First-principles data

r²SCAN gives orthorhombic strontium iron oxide (Sr4Fe4O11) (space group Pnnm, orthorhombic) a Curie Weiss temperature of -205 K.

r²SCAN predicts that Ba6Ru3O12Cl2 (space group P-3m1) (remark: With all its spins parallel, the crystal lies 26 meV per spin above this order in r2SCAN, which is far more than in the model. So its spins don't follow the model, and none of these values can be relied on) has a Curie Weiss temperature of -21 K.

r²SCAN gives Cu6CrO8 (space group Fm-3m) a Curie Weiss temperature of -150 K.

r²SCAN gives K2PaIrO6 (space group Fm-3m) (remark: With all its spins parallel, the crystal lies 8.6 meV per spin above this order in r2SCAN, which is far more than in the model. So its spins don't follow the model, and none of these values can be relied on) a Curie Weiss temperature of 74 K.

r²SCAN gives triclinic strontium rhodium ruthenium oxide (Sr2RhRuO8) (space group P1, triclinic) a Curie Weiss temperature of 11 K.

r²SCAN gives cubic strontium manganese titanium oxide (Sr2MnTiO6) (space group Pm-3m, cubic) a Curie Weiss temperature of -237 K.

r²SCAN gives monoclinic LaScMn2Si2C (space group Cm, monoclinic) a Curie Weiss temperature of -574 K.

r²SCAN gives B19 TiPt (space group Pmma, orthorhombic) a Curie Weiss temperature of 58 K.

r²SCAN gives orthorhombic intermetallic YZrIn2 (space group Pmmm, orthorhombic) a Curie Weiss temperature of 222 K.

r²SCAN gives orthorhombic intermetallic Sc3Mg2Co (space group Cmmm, orthorhombic) a Curie Weiss temperature of 131 K.

r²SCAN predicts that tetragonal intermetallic Mg2ZrAg (space group P4/mmm, tetragonal) has a Curie Weiss temperature of 97 K.

r²SCAN predicts that CsIrTeO6 (space group Imma) (remark: With all its spins parallel, the crystal lies 41 meV per spin above this order in r2SCAN, which is far more than in the model. So its spins don't follow the model, and none of these values can be relied on) has a Curie Weiss temperature of -12 K.

r²SCAN predicts that orthorhombic intermetallic NbVNi (space group Imma, orthorhombic) has a Curie Weiss temperature of 42 K.

r2SCAN+U predicts that Eu3ThAl8 (space group R3m) has a Curie Weiss temperature of 40 K.

r²SCAN predicts that tetragonal intermetallic NbVPd2 (space group P4/mmm, tetragonal) has a Curie Weiss temperature of -1060 K.

r²SCAN gives cubic barium iron indium oxide (Ba2FeInO6) (space group Fm-3m, cubic) a Curie Weiss temperature of -3.2 K.

r2SCAN+U predicts that BaEuAg2Se2F2 (space group P4mm) has a Curie Weiss temperature of -2.4 K.

r²SCAN predicts that hexagonal intermetallic Ti6MnAl2 (space group P-62m, hexagonal) has a Curie Weiss temperature of 7.3 K.

r2SCAN+U predicts that cubic perovskite CsEuCl3 has a Curie Weiss temperature of -4.3 K.

r²SCAN gives tetragonal indium chromium fluoride (In2CrF4) (space group I4/mmm, tetragonal) a Curie Weiss temperature of 345 K.

r2SCAN+U gives Co2GeO4 (space group Fd-3m) a Curie Weiss temperature of 48 K. In the lab, it shows a Curie-Weiss temperature of 80 K (spinel).

r2SCAN+U predicts that hexagonal europium platinum boride (EuPt4B) (space group P6/mmm, hexagonal) has a Curie Weiss temperature of 36 K.

r²SCAN predicts that orthorhombic cobalt nickel germanide (Co2NiGe2) (space group Pmma, orthorhombic) has a Curie Weiss temperature of 71 K.

r²SCAN predicts that VRhIrGa (space group I-4m2) has a Curie Weiss temperature of 20 K.